r2SCAN gives the (22-43) surface of Li6CuGa2 (space group R-3m) a surface energy γ of 0.7 J m⁻².